Calculated properties

Task: estimate the MS0 result for Ca₂FeN₂ (C2/m) (remark: not the ground state).
Answer: density of states within about 0.4 eV of the Fermi level 0.192 states/eV per atom, spin polarisation near the Fermi level -17.22 % and largest spin moment on one atom 1.668 μB

Q: What does PBEsol give for LaPtNi₂Pd₂ (Cmmm)?
A: The transverse speed of sound in a polycrystal is 2.478 km/s and the elastic Debye temperature is 325.3 K.

Task: estimate the LDA result for the (100) surface of USbSe (P4/nmm) (10.2 Å film).
Answer: density of states within about 0.2 eV of the Fermi level 2.478 states/eV per atom and spin polarisation near the Fermi level 88.24 %

Q: What does r2SCAN give for a (101̄0)-oriented surface of Ti₂Ru₃Ga (P3̄m1) (3.7 Å film)?
A: The calculated band gap is 0.00 eV.

Q: What does HISS give for SrCaScAg4Ge3 (I212121)?
A: The calculated band gap is 0.00 eV.

Q: What does HSE06 give for the (11-20) surface of CdGa4Sb4S (R3m) (8.6 Å film)?
A: The surface energy is 0.48 J/m2.

Q: What does PBEsol+D3 give for a (010)-oriented surface of La₂OS₂ (Cmc2₁) (7.6 Å film)?
A: The calculated smallest direct gap is 2.113 eV.

Task: estimate the WC result for neutral Ta on the Nb site in TiTa₅Nb₂ (I4/mmm) (32-atom cell).
Answer: density of states within about 0.4 eV of the Fermi level 1.431 states/eV per atom

Q: What does r2SCAN+rVV10 give for a (112̄0)-oriented surface of HfCo₂P₂ (P3̄m1) (12.7 Å film)?
A: The surface energy is 2.35 J/m2.

Task: estimate the DD-RSH-CAM result for a neutral Cd-site vacancy in Cs₂Cd₂SPo₂ (C2/m) (28-atom cell).
Answer: calculated gap between filled and empty levels 0.000 eV

Task: estimate the r2SCAN result for a (010)-oriented surface of CsNa₂H₃ (Immm) (9.5 Å film).
Answer: ionization energy 4.17 eV

Q: What does HSE06 give for ScInLa₂Se₆ (Pm)?
A: The formation energy is -1.70 eV/atom.